Computed values

DFT (PBEsol) predicts that monoclinic Pd$_5$NiCo$_2$ (#10) has a density of 11.14 g/cm³, an average nearest-neighbor distance ⟨d$_{NN}$⟩ of 2.592 angstrom, an a of 4.604 angstrom, a lattice parameter b of 2.676 angstrom, a cell parameter along the c axis of 8.723 angstrom and an angle between the a and c axes of the conventional cell of 100.5 °.
DFT (r2SCAN) predicts that trigonal VTiS$_2$ (#162) has a density of 4.799 g/cm³, an average nearest-neighbor distance ⟨d$_{NN}$⟩ of 2.425 angstrom, an a of 5.607 angstrom, a cell parameter along the c axis of 6.212 angstrom, a mean Ti–neighbor distance (6 nearest neighbors) of 2.433 angstrom and a mean V–neighbor distance (6 nearest neighbors) of 2.427 angstrom.